First-principles data

hafnium phosphide HfP2 (space group Pnma), r2SCAN structure, axes b < a < c | DFT-PBEsol | G/A (ballistic) across (111): 0.124 ×10¹⁵ S/m²
ZrIr (space group Cmcm) | DFT-PBEsol (remark: not checked against measurements) | G/A (ballistic) across (111): 0.563 ×10¹⁵ S/m² | average Sharvin conductance per unit area over all plane orientations: 0.450 ×10¹⁵ S/m²
YNiGa2 intermetallic (space group Cmcm), r2SCAN structure, axes a < c < b | DFT-r2SCAN | G/A (ballistic) across (001): 0.311 ×10¹⁵ S/m² | G/A (ballistic) across (100): 0.536 ×10¹⁵ S/m² | G/A (ballistic) across (010): 0.333 ×10¹⁵ S/m² | G/A (ballistic) across (110): 0.520 ×10¹⁵ S/m² | G/A (ballistic) across (101): 0.496 ×10¹⁵ S/m² | G/A (ballistic) across (011): 0.359 ×10¹⁵ S/m²
scandium palladium silicide ScPdSi (space group Pnma), r2SCAN structure, axes b < a < c | DFT-r2SCAN | G/A (ballistic) across (111): 0.502 ×10¹⁵ S/m²
Nb4CoSi (space group P4/mcc), r2SCAN structure | r2SCAN+SOC | G/A (ballistic) across (001): 0.511 ×10¹⁵ S/m² | G/A (ballistic) across (100): 0.408 ×10¹⁵ S/m² | G/A (ballistic) across (110): 0.413 ×10¹⁵ S/m² | G/A (ballistic) across (101): 0.480 ×10¹⁵ S/m² | G/A (ballistic) across (111): 0.466 ×10¹⁵ S/m²
lithium zinc germanide Li2ZnGe (space group P6_3/mmc), r2SCAN structure | LAK | G/A (ballistic) across (0001): 0.0615 ×10¹⁵ S/m² | G/A (ballistic) across (10-10): 0.169 ×10¹⁵ S/m² | G/A (ballistic) across (11-20): 0.169 ×10¹⁵ S/m² | G/A (ballistic) across (10-11): 0.158 ×10¹⁵ S/m²
BaZn5 (space group Cmcm), r2SCAN structure, axes c < b < a | DFT-PBEsol | G/A (ballistic) across (001): 0.446 ×10¹⁵ S/m² | G/A (ballistic) across (100): 0.333 ×10¹⁵ S/m² | G/A (ballistic) across (010): 0.373 ×10¹⁵ S/m² | G/A (ballistic) across (110): 0.357 ×10¹⁵ S/m² | G/A (ballistic) across (101): 0.432 ×10¹⁵ S/m² | G/A (ballistic) across (011): 0.429 ×10¹⁵ S/m²
tantalum nickel sulfide Ta2NiS5 (space group Cmcm), r2SCAN structure, axes a < b < c | DFT-PBEsol (remark: without dispersion, so weakly bound layers or chains may lie too far apart; it has a gap, or nearly one, in some functional, so may be no metal) | G/A (ballistic) across (001): 0.0297 ×10¹⁵ S/m² | G/A (ballistic) across (100): 0.0893 ×10¹⁵ S/m² | G/A (ballistic) across (010): 0.0110 ×10¹⁵ S/m² | G/A (ballistic) across (110): 0.0864 ×10¹⁵ S/m² | G/A (ballistic) across (101): 0.0875 ×10¹⁵ S/m² | G/A (ballistic) across (011): 0.0221 ×10¹⁵ S/m²
B2 RuAl (space group Pm-3m) | LAK (remark: not checked against measurements) | G/A (ballistic) across (001): 1.26 ×10¹⁵ S/m² | G/A (ballistic) across (110): 1.36 ×10¹⁵ S/m² | G/A (ballistic) across (111): 1.39 ×10¹⁵ S/m² | average Sharvin conductance per unit area over all plane orientations: 1.34 ×10¹⁵ S/m²
L12 Cu3Au (space group Pm-3m), r2SCAN structure | DFT-PBEsol | G/A (ballistic) across (001): 0.761 ×10¹⁵ S/m² | G/A (ballistic) across (110): 0.809 ×10¹⁵ S/m² | G/A (ballistic) across (111): 0.807 ×10¹⁵ S/m²
potassium copper selenide KCu4Se3 (space group P4/mmm), r2SCAN structure | DFT-r2SCAN | G/A (ballistic) across (001): 0.105 ×10¹⁵ S/m² | G/A (ballistic) across (100): 0.285 ×10¹⁵ S/m² | G/A (ballistic) across (110): 0.270 ×10¹⁵ S/m² | G/A (ballistic) across (101): 0.271 ×10¹⁵ S/m² | G/A (ballistic) across (111): 0.263 ×10¹⁵ S/m²
CaRhSn2 intermetallic (space group Cmcm), r2SCAN structure, axes a < c < b | LAK | G/A (ballistic) across (001): 0.355 ×10¹⁵ S/m² | G/A (ballistic) across (100): 0.438 ×10¹⁵ S/m² | G/A (ballistic) across (010): 0.296 ×10¹⁵ S/m² | G/A (ballistic) across (110): 0.425 ×10¹⁵ S/m² | G/A (ballistic) across (101): 0.424 ×10¹⁵ S/m² | G/A (ballistic) across (011): 0.355 ×10¹⁵ S/m²
yttrium cobalt carbide YCoC2 (space group Amm2), r2SCAN structure, axes a < b < c | LAK | G/A (ballistic) across (111): 0.278 ×10¹⁵ S/m²
NbRh intermetallic (space group Pmma) | DFT-r2SCAN (remark: not checked against measurements; the lattice has imaginary phonons at 295 K in one or more functionals) | G/A (ballistic) across (111): 1.03 ×10¹⁵ S/m² | average Sharvin conductance per unit area over all plane orientations: 0.923 ×10¹⁵ S/m²
K3Hg11 intermetallic (space group Immm), r2SCAN structure, axes a < b < c | DFT-r2SCAN | G/A (ballistic) across (111): 0.267 ×10¹⁵ S/m²
Co4SnSb12 (space group Im-3), r2SCAN structure | LAK | G/A (ballistic) across (001): 0.256 ×10¹⁵ S/m² | G/A (ballistic) across (110): 0.280 ×10¹⁵ S/m² | G/A (ballistic) across (111): 0.288 ×10¹⁵ S/m²
Ca2MgPt2 (space group Immm) | TASK (remark: not checked against measurements) | G/A (ballistic) across (111): 0.546 ×10¹⁵ S/m² | average Sharvin conductance per unit area over all plane orientations: 0.514 ×10¹⁵ S/m²
orthorhombic CoSb2, r2SCAN structure, axes c < a < b | DFT-PBEsol | G/A (ballistic) across (111): 0.366 ×10¹⁵ S/m²
osmium boride Os2B3 (space group P6_3/mmc), r2SCAN structure | r2SCAN+SOC | G/A (ballistic) across (0001): 0.253 ×10¹⁵ S/m² | G/A (ballistic) across (10-10): 0.479 ×10¹⁵ S/m² | G/A (ballistic) across (11-20): 0.514 ×10¹⁵ S/m² | G/A (ballistic) across (10-11): 0.479 ×10¹⁵ S/m²
YNiAl3 intermetallic (space group Pnma), r2SCAN structure, axes b < a < c | DFT-PBEsol | G/A (ballistic) across (111): 0.532 ×10¹⁵ S/m²
fluorite-type PtSn2, r2SCAN structure | DFT-PBEsol | G/A (ballistic) across (001): 0.495 ×10¹⁵ S/m² | G/A (ballistic) across (110): 0.533 ×10¹⁵ S/m² | G/A (ballistic) across (111): 0.568 ×10¹⁵ S/m²
yttrium rhodium silicide YRh2Si2 (space group I4/mmm) | TASK (remark: not checked against measurements) | G/A (ballistic) across (001): 0.584 ×10¹⁵ S/m² | G/A (ballistic) across (100): 0.448 ×10¹⁵ S/m² | G/A (ballistic) across (110): 0.436 ×10¹⁵ S/m² | G/A (ballistic) across (101): 0.464 ×10¹⁵ S/m² | G/A (ballistic) across (111): 0.456 ×10¹⁵ S/m² | average Sharvin conductance per unit area over all plane orientations: 0.496 ×10¹⁵ S/m²
orthorhombic OsB2 (space group Pmmn), r2SCAN structure, axes a < c < b | DFT-r2SCAN | G/A (ballistic) across (001): 0.440 ×10¹⁵ S/m² | G/A (ballistic) across (100): 0.436 ×10¹⁵ S/m² | G/A (ballistic) across (010): 0.551 ×10¹⁵ S/m² | G/A (ballistic) across (110): 0.453 ×10¹⁵ S/m² | G/A (ballistic) across (101): 0.452 ×10¹⁵ S/m² | G/A (ballistic) across (011): 0.500 ×10¹⁵ S/m²
tantalum boride Ta3B4 (space group Immm), r2SCAN structure, axes a < b < c | DFT-PBEsol | G/A (ballistic) across (001): 0.623 ×10¹⁵ S/m² | G/A (ballistic) across (100): 0.814 ×10¹⁵ S/m² | G/A (ballistic) across (010): 0.728 ×10¹⁵ S/m² | G/A (ballistic) across (110): 0.732 ×10¹⁵ S/m² | G/A (ballistic) across (101): 0.807 ×10¹⁵ S/m² | G/A (ballistic) across (011): 0.723 ×10¹⁵ S/m²
Hf3Nb2Ga3 intermetallic (space group P6_3/mcm), r2SCAN structure | DFT-PBEsol | G/A (ballistic) across (0001): 0.253 ×10¹⁵ S/m² | G/A (ballistic) across (10-10): 0.204 ×10¹⁵ S/m² | G/A (ballistic) across (11-20): 0.209 ×10¹⁵ S/m² | G/A (ballistic) across (10-11): 0.255 ×10¹⁵ S/m²
LuNiGa2 (space group Cmcm), r2SCAN structure, axes a < c < b | LAK | G/A (ballistic) across (001): 0.365 ×10¹⁵ S/m² | G/A (ballistic) across (100): 0.557 ×10¹⁵ S/m² | G/A (ballistic) across (010): 0.373 ×10¹⁵ S/m² | G/A (ballistic) across (110): 0.539 ×10¹⁵ S/m² | G/A (ballistic) across (101): 0.523 ×10¹⁵ S/m² | G/A (ballistic) across (011): 0.411 ×10¹⁵ S/m²
strontium silver silicide SrAg2Si2 (space group I4/mmm), r2SCAN structure | r2SCAN+SOC | G/A (ballistic) across (001): 0.539 ×10¹⁵ S/m² | G/A (ballistic) across (100): 0.453 ×10¹⁵ S/m² | G/A (ballistic) across (110): 0.451 ×10¹⁵ S/m² | G/A (ballistic) across (101): 0.468 ×10¹⁵ S/m² | G/A (ballistic) across (111): 0.456 ×10¹⁵ S/m²
pyrite-type SiP2 (space group Pa-3), r2SCAN structure | DFT-HSE06 | G/A (ballistic) across (001): 0.117 ×10¹⁵ S/m² | G/A (ballistic) across (110): 0.123 ×10¹⁵ S/m² | G/A (ballistic) across (111): 0.124 ×10¹⁵ S/m²
L21 LaAg2In, r2SCAN structure | DFT-PBEsol (remark: the lattice has imaginary phonons at 295 K in one or more functionals) | G/A (ballistic) across (001): 0.405 ×10¹⁵ S/m² | G/A (ballistic) across (110): 0.405 ×10¹⁵ S/m² | G/A (ballistic) across (111): 0.416 ×10¹⁵ S/m²
SrAuCd intermetallic (space group Pnma), r2SCAN structure, axes b < a < c | r2SCAN+SOC | G/A (ballistic) across (111): 0.408 ×10¹⁵ S/m²
LuCd2 (space group P6/mmm), r2SCAN structure | LAK (remark: the lattice has imaginary phonons at 295 K in one or more functionals) | G/A (ballistic) across (0001): 0.820 ×10¹⁵ S/m² | G/A (ballistic) across (10-10): 0.587 ×10¹⁵ S/m² | G/A (ballistic) across (11-20): 0.604 ×10¹⁵ S/m² | G/A (ballistic) across (10-11): 0.791 ×10¹⁵ S/m²
C14 Laves phase LuOs2 | DFT-r2SCAN (remark: not checked against measurements) | G/A (ballistic) across (0001): 0.926 ×10¹⁵ S/m² | G/A (ballistic) across (10-10): 0.513 ×10¹⁵ S/m² | G/A (ballistic) across (11-20): 0.525 ×10¹⁵ S/m² | G/A (ballistic) across (10-11): 0.682 ×10¹⁵ S/m² | average Sharvin conductance per unit area over all plane orientations: 0.709 ×10¹⁵ S/m²